Simulation summary

Formula	Case	Theory	Result
pristine Co(0001) surface	etch step HCl(g) → Cl (on 3 Co) + H (on 3 Co) (HCl breaking its H-Cl bond), lateral cell area of 0.84 nm²	r²SCAN+rVV10	ZPE contribution to the adsorption energy of the unreacted adsorbed state 0 eV; zero-point correction to ΔEr, infinitely separated reactants to product 0.03 eV
(111) surface of germanium with every outermost atom terminated by a single chlorine atom	etch step (*Ge)3GeCl + NH3(g) → (*Ge)3Ge(NH2) + HCl(g) (NH3 replacing Cl), periodic slab with a lateral area of 1.25 nm²	r²SCAN+rVV10	ZPE(adsorbed reactant state) − ZPE(separated reactants) 0.03 eV